Within r2SCAN meta-GGA, an O atom (bonded to 2 Ga and 1 Zn; 2.73 Å from the defect) at an O vacancy with one H 2.5 Å away (charge -1; as H on metal; the missing O was bonded to 2 In, 1 Ga and 1 Zn; the metals nearest to the vacant site are In at 1.8 Å, In at 1.9 Å, Ga at 2.3 Å, Zn at 2.5 Å and Zn at 3.7 Å) in amorphous phase of In-Ga-Zn-O with 1:3:2 cation stoichiometry (remark: such values missed their lab check; a learned potential made the glass; metals trap two of the electrons, and in HSE06 such forms are almost never as stable as charge +1) is found to have a quadrupole coupling C_Q of ¹⁷O of -3.44 MHz and a field-gradient asymmetry η of 0.79. Within PBEsol on HSE06 geometries, a substitutional Sr impurity at the Hf site in ferroelectric orthorhombic hafnium oxide (charge -1, spin 1/2, about C1 symmetry, nucleus: Hf with 7 O at 2.02 to 2.27 Å, 4.0 Å from the atom with the most spin) (remark: this charge is never the stable one; the electron may be partly the host's own) is found to have a net spin on the atom (in its Voronoi cell) of 0.009 electrons. amorphous Ti30Al45N25 (melt-quenched) was studied in DFT (PBEsol) (remark: its elements have begun to separate, so it may depend on the cell's size; a learned potential made the glass), where its typical distance from N to the nearest N equals 2.76 Å, its typical distance from N to the nearest Ti equals 2.00 Å, its typical distance from N to the nearest Al equals 1.94 Å, its typical distance from Ti to the nearest Ti equals 2.80 Å, its typical distance from Ti to the nearest Al equals 2.71 Å and its typical distance from Al to the nearest Al equals 2.64 Å. InMe3 adsorbed on bare Ge(111), with adatoms and rest atoms (2×2) (molecularly adsorbed at 0.60 per nm²) was studied in r2SCAN+rVV10 (remark: at best metastable, as a reacted form is lower in r2SCAN+rVV10), where its net Bader charge on the adsorbate equals -0.14 e and its vacuum level shift on adsorption equals 0.23 eV. Within binary-encounter-Bethe (BEB) theory on G0W0 levels//ωB97X-D3(BJ), gaseous Ni(CO)2(OH2) (name: aquadicarbonylnickel) (remark: not checked against measurements) is found to have a total electron-impact ionization cross section at 50 eV of 12.0 Å², a total electron-impact ionization cross section at 70 eV of 13.4 Å², a total electron-impact ionization cross section at 100 eV of 13.9 Å², a total electron-impact ionization cross section at 200 eV of 12.4 Å², a total electron-impact ionization cross section at 500 eV of 8.28 Å² and a total electron-impact ionization cross section at 1000 eV of 5.31 Å². CH on Al/Ni-terminated NiAl(110) with 5.3 preadsorbed Al(CH3) per nm² (lateral cell area: 0.94 nm²) was studied in rev-vdW-DF2, where its net Bader charge on the adsorbate equals -1.45 e, its work function change on adsorption equals -0.04 eV and its highest harmonic wavenumber of the adsorbate equals 2929 cm-1. Within rev-vdW-DF2, the step CH3CH2I* → CH3CHI* + H* on hfac-precovered Ir(111) (1.9 hfac/nm²) (1.61 nm² cell, hfac: hexafluoroacetylacetonate) (remark: not checked against measurements) is found to have a reaction energy (each species adsorbed separately) of 0.15 eV. Within optB86b-vdW on r2SCAN geometries, Ge on Hf's site in Hf (space group P63/mmc) (remark: not checked against measurements) is found to have a solution energy (against bulk Ge) of -0.72 eV. Within r2SCAN+rVV10, the tetragonal polymorph of ZrO2 (P42/nmc) with 6.25% of its cation sites taken by Ca and 6.25% by Mo (0 GPa, Zr28Ca2Mo2O64 quasirandom supercell, single configuration) is found to have a density of 5.886 g/cm³ and an effective polar phonon frequency of 241 cm-1. A substitutional Pt impurity at the Al site in aluminum nitride (AlN) (spin magnetic moments of 3 and 2 μB in charge states 0 and -1, respectively) was studied in HISS (remark: this method missed its lab check), where its transition level above valence band (0/-1) equals 3.22 eV and its transition level below conduction band (0/-1) equals 3.39 eV. Within HSE06 hybrid DFT, an O vacancy with 2 N in place of 2 O beside it near the interface of SiO2 on the polar faces of GaN (0.7 Å into the amorphous SiO2 from interface 1, the Ga face, (0001), of GaN against SiO2) (remark: one site in one model; a metastable level; involves a charge at which two N have bonded as N2 or its anion; the defect moves or rebonds away from this site; includes a wider rearrangement of the stack; this method missed its lab check) is found to have a transition level above valence band of GaN (+2/+1) of 0.52 eV. Within HSE06 hybrid DFT, a defect pair of a substitutional Al impurity at the Ga site and a substitutional Zn impurity at the Ga site in gallium nitride (GaN) (charge 0, spin 1/2, about C1 symmetry, nucleus: Ga with 4 N at 1.93 to 1.96 Å, 1.95 Å from the atom with the most spin, the 2nd highest in isotropic coupling's size of 3 such) (remark: the isotropic part lacks core polarization) is found to have a principal ⁶⁹Ga hyperfine value (smallest in size) of -86.8 MHz, a principal ⁶⁹Ga hyperfine value (middle in size) of -91.2 MHz and a principal ⁶⁹Ga hyperfine value (largest in size) of -91.4 MHz.